DFT results

r²SCAN predicts that hafnium substituting for zinc together with added hydrogen near the amorphous Al$_{2}$O$_{3}$/amorphous InGaZn$_{4}$O$_{7}$ interface (distance from interface 1 into the amorphous InGaZn$_{4}$O$_{7}$: 2.3 Å) (remark: one site in one model; not checked against measurements) has an E$_{B}$, positive when bound, relative to interstitial H 6.9 Å deep in amorphous InGaZn$_{4}$O$_{7}$, E$_{F}$ = E$_{VBM}$ of amorphous InGaZn$_{4}$O$_{7}$ of -0.68 eV, a binding energy versus interstitial H 6.9 Å into amorphous InGaZn$_{4}$O$_{7}$, positive if bound, E$_{F}$ at the center of the a-InGaZn$_{4}$O$_{7}$ band gap of -0.68 eV and a H binding energy relative to interstitial H 6.9 Å into a-InGaZn$_{4}$O$_{7}$, positive if bound, E$_{F}$ at the CBM of a-InGaZn$_{4}$O$_{7}$ of -0.68 eV.